Q: What does HSEsol give for a neutral H interstitial in Sc4Pt3Ag (R-3m) (32-atom cell)?
A: The density of states N(E) averaged over approximately EF ± 0.4 eV is 0.465 states/eV per atom.

Q: What does BEEF-vdW give for the point defect Sb_Sn (site 3 of 3) in monoclinic Mg6Sn5Bi (C2/m, No. 12) (sublattice concentration 1/10) (remark: doubtful: it includes the strain energy of another functional's geometry)?
A: The substitution energy E_sub is 0.03 eV.